Simulation summary

Within LAK ΔSCF on r²SCAN geometries, a Zn atom (neighbours O at 1.83, 1.90 and 2.06 Å; nearest metal In at 2.86 Å) in low-density amorphous InGaZnO4 (4.75 g/cm³) (defect-free, quenched sample 6) (remark: not checked against measurements; a learned potential made the glass) is found to have a ΔBE(Zn 2p) relative to the Zn mean in the defect-free film of 0.52 eV.